Ta2AlC (P63/mmc), vacancy-mediated migration of vanadium, substitutional on the Al site, paired with V_Al | DFT (r2SCAN) | magnetic moment of V in the lowest-energy state 1.37 μ_B | defect relaxation volume in the ground state 0.2 Å³ | nearest vanadium-tantalum separation in the lowest-energy state 2.85 Å | nearest vanadium-aluminum separation in the lowest-energy state 3.00 Å
tantalum disilicide (P6222), interstitial vanadium diffusion | DFT (r2SCAN) | magnetic moment of V at the transition state 0.57 μ_B | transition-state relaxation volume 19.2 Å³ | minimum V-Si distance at the transition state 2.27 Å | minimum V-Ta distance at the transition state 2.51 Å